compound  space group  case  method  result
Ta₂Ag  C2/m  -  r2SCAN  formation energy 0.03 eV per atom
CaRhGe3  Pm-3n  -  PBEsol  formation energy -0.62 eV per atom
RbYTe4  P4/nbm  (111) surface  r2SCAN+rVV10  surface energy 0.47 J/m²
PrNdF₆  C2  -  r2SCAN  volume 13.0 Å³ per atom